compound	system	method	remark	kinematic threshold energy E_th of incident H ions for any lasting lattice damage [eV]	kinematic threshold energy E_th of incident He ions for any lasting lattice damage [eV]	kinematic threshold energy E_th of incident B ions for any lasting lattice damage [eV]	kinematic threshold energy E_th of incident F ions for any lasting lattice damage [eV]	kinematic threshold energy E_th of incident Ar ions for any lasting lattice damage [eV]	kinematic threshold energy E_th of incident As ions for any lasting lattice damage [eV]
tungsten selenide (WSe2)	selenium recoil atom, 2H, bonded to 3 W, 150-atom periodic cell, 0 K, lattice optimised with r2SCAN+rVV10, PKA direction about 3° off a bond, pointed at that neighbour, 3° from the closest bond, 46° off the c axis, path 0.1 Å from the W atom lying 2.5 Å ahead	r2SCAN molecular dynamics	not checked against measurements; from the kinematics of one head-on collision with a free atom	687	186	80.7	54.7	38.3	34.2
Si2N2O	nitrogen recoil atom, sinoite (c < b < a), bonded to 3 Si, 200-atom model, 0 K, kick ~3° from [100], 59° from aiming at a bonded neighbour, trajectory line 1.1 Å from the O atom 2.5 Å ahead	r2SCAN molecular dynamics	this method missed its lab check in oxides; from the kinematics of one head-on collision with a free atom	71.9	26.0	18.3	18.4	23.4	33.9